Calculated properties

| crystal | symmetry | method | net magnetization [Bohr magnetons per atom] |
|---|---|---|---|
| LiSc7Ta4WC9F6 | Cm | DFT-r2SCAN | 0.0 |
| LaTaSiO$_6$ | P312 | DFT-r2SCAN | 0.0 |